DFT results

At the evGW@r²SCAN level, BiSbS3 [C2/m] shows a calculated band gap of 1.69 eV.